Calculated properties

At the HSE06 on r2SCAN+rVV10 geometries level, ZrO2 (polar orthorhombic, No. 29) doped with Al on 12.5% of cation sites and F on 6.25% of anion sites (stress-free, Zr28Al4O60F4 SQS supercell, one configuration) (remark: not checked against measurements; the polar phase is strongly distorted; a more distorted form of the stress-free polar phase is lower) shows a calculated band gap (counting any defect levels) of 5.69 eV.
According to LDA, (Mg, Ta)-codoped w-GaN with Mg on 8.33% and Ta on 4.17% of cation sites (stress-free, Ga42Mg4Ta2N48 SQS supercell, one configuration) (remark: the same calculation in HSE06 missed its lab check) has a calculated band gap (counting any defect levels) of 2.03 eV.
According to HSE06 on r2SCAN+rVV10 geometries, perovskite SrTiO3 with 1 Zr for Ti in 4 formula units (stress-free, space group P1) (remark: not checked against measurements; its symmetry isn't settled) has a calculated band gap of 3.69 eV.
At the HSE06 on r2SCAN+rVV10 geometries level, wurtzite GaN doped with Sc (50% of all cation sites), with the dopants filling adjacent c-planes in sequence (no applied stress, Ga24Sc24N48 supercell, polarity inversion in 48 f.u. via the lowest-energy unconstrained route found) shows a calculated band gap (at the transition state) of 3.29 eV.
In experiments on TiO2 (I41/amd), the band gap is 3.2 eV (anatase). At the G0W0@PBEsol on r2SCAN+rVV10 geometries level, anatase TiO2 (remark: not checked against measurements) shows a calculated band gap of 3.91 eV.
At the HSE06 on r2SCAN+rVV10 geometries level, La-doped wurtzite Al0.75Sc0.25N with La on 8.33% of cation sites ((0001) layer, -1% biaxial strain, one quasi-random Al32Sc12La4N48 structure, lowest polarization-inversion path found with no constraint on the path, 48 formula units) shows a calculated band gap (at the transition state) of 3.79 eV.
At the HSE06 on r2SCAN+rVV10 geometries level, La-doped wurtzite Al0.83Sc0.17N with La on 4.17% of cation sites (zero pressure, single Al38Sc8La2N48 SQS realization, uniform (no nucleation or domain walls) switching through the layered hexagonal structure) shows a calculated band gap (at the transition state) of 3.33 eV.
According to rev-vdW-DF2, rhombohedral ZrBr2 (R-3) (remark: has imaginary modes; open d shells are described poorly without a U; on a k-mesh that can miss the band edges) has a calculated band gap of 0.00 eV.
At the LDA level, ZrO2:Sc (Pca2₁, 6.25% cation-site substitution, 1.56% of O sites vacant for charge balance) (in-plane cell vectors of the polar phase's (001) plane scaled by +2% biaxial strain, own orientation of lowest energy, one special quasi-random Zr30Sc2O63 cell) (remark: not checked against measurements) shows a calculated band gap (counting any defect levels) of 3.41 eV.
At the HSE06 on r2SCAN+rVV10 geometries level, oxygen-deficient ferroelectric o-phase Hf0.5Zr0.5O2 (Pca2_1), uncompensated, O-site vacancy fraction 1.56% ((001) layer, -2% biaxial strain, one quasi-random Hf16Zr16O63 structure, lowest polarization-inversion path found with no constraint on the path, 32 formula units) shows a calculated band gap (at the transition state) of 2.59 eV.
According to HSE06 on r2SCAN+rVV10 geometries, ZrO2:Sr (Pca2₁, 3.12% cation-site substitution, 1.56% of O sites vacant for charge balance) (in-plane cell vectors of the polar phase's (111) plane scaled by -2% biaxial strain, own orientation of lowest energy, one special quasi-random Zr31SrO63 cell) (remark: not checked against measurements) has a calculated band gap (counting any defect levels) of 5.10 eV.
According to DD-PBE0 on r2SCAN+rVV10 geometries, the perovskite modification of BaZrO3 ((001) film at +3% biaxial strain, space group Ima2) (remark: not checked against measurements; its symmetry isn't settled) has a calculated band gap of 4.82 eV.